gas-phase dissociative ionization e⁻ + BMe3(PMe3) → BMe2(PMe3) + CH3⁺ + 2 e⁻ / ωB97M-V//ωB97X-D3(BJ) (remark: not checked against measurements) / thermochemical threshold energy at 0 K: 13.42 eV